First-principles data

ZrTaV4 in F-43m, neutral V-on-Ta antisite, 24-atom cell, from the pure elements / PET-OMat-S (machine-learned potential) / formation enthalpy 0.74 eV
Ba$_2$Ga$_3$Sn$_5$ in C222, Sb at the Sn position ($\mathrm{Sb_{Sn}}$) (site 1 of 4), 1 in 15 / optB88-vdW (remark: doubtful: it includes the strain energy of another functional's geometry) / energy of substitution -0.23 eV
Fe$_{10}$CoNi in P$\bar{1}$ / SevenNet-0 (machine-learned potential) / atomic volume 11.6 Å³/atom
BeSe in P4/nmm, neutral interstitial H atom ($\mathrm{H_{i}}$), 64-atom cell, Se-rich / r2SCAN+D3(BJ) / formation enthalpy 2.34 eV
Cd$_2$Zn$_2$SSe$_3$ in P3m1, As at the Se position ($\mathrm{As_{Se}}$) (next to 4 Zn), 1 in 12 / hybrid DFT (HSE06) (remark: doubtful: a missing or small moment may come from starting with too little spin, or none) / total spin moment per cell 0.000 μB / maximum spin magnetic moment on a single atom 0.000 μB
MoRu3Si2, (110) film, about 8 Å thick (on the ordered crystal's own axes), with Co for the outermost Ru / DFT-PBEsol / avg. NN distance r$_{NN}$ 2.374 angstrom / geometric thickness (center to center of the outermost atoms) 6.188 angstrom / separation between a replacement atom and the closest atom in the rest of the thin film 2.193 angstrom
ScAgTiS$_4$ in Imma, Ga at the Ti position ($\mathrm{Ga_{Ti}}$), 1 in 4 / DFT (r2SCAN) / energy of substitution 3.45 eV
Ni$_2$GaSi in P4/mmm, Zn at the Ni position ($\mathrm{Zn_{Ni}}$), 1 in 16 / SOGGA / electronic DOS in a window of about ±0.4 eV centered on the Fermi energy 0.270 states/eV per atom
GaSF, Cd at the Ga position ($\mathrm{Cd_{Ga}}$) in a sheet, 1 in 12 / HISS / E$_{vac}$ − E$_{CBM}$ 8.76 eV
ordered In₀.₂₅Ga₀.₂₅Al₀.₅N in I4̄2m, Si-for-Al substitution, 1-in-8 replacement / MACE-MPA-0 (machine-learned potential) / energy of substitution 0.51 eV
Zr$_5$CuSb$_3$ in P6$_3$/mcm / r2SCAN+D3(BJ)+SOC / electronic DOS in a window of about ±0.4 eV centered on the Fermi energy 0.550 states/eV per atom
Cu7Al3 in C2/m, (110) surface, 3.6 Å film / DFT-PBEsol / electronic DOS in a window of about ±0.2 eV centered on the Fermi energy 0.473 states/eV per atom